{"compound": "Ag₂O₃", "space_group": "Fdd2", "method": "r2SCAN", "single-axis rms displacement u_rms (Ag, 0 K) [angstrom]": 0.034, "single-axis rms displacement u_rms (O, 0 K) [angstrom]": 0.056}